BaHAt (space group P4/nmm), (100) surface, 9.4 Å film
functional: PBEsol
conduction band minimum below the vacuum level: 1.68 eV

MgPd2Sb (space group Fm-3m), (110) surface, 9.1 Å film
functional: LDA
remark: doubtful
E_vac − E_F: 4.53 eV